Calculated properties

- gaseous ZnCl2(NCMe), name: (acetonitrile)dichlorozinc: ωB97M-V//ωB97X-D3(BJ) (remark: not checked against measurements) vertical ionization energy 10.39 eV, adiabatic ionization energy 9.58 eV, adiabatic electron affinity (the anion is in loosely held pieces) 1.00 eV, anion vertical detachment energy (the anion is in loosely held pieces) 2.84 eV